First-principles data

r2SCAN run on Mg3Y6Cu2Ni (Cmmm) finished: heat of formation = -0.20 eV atom⁻¹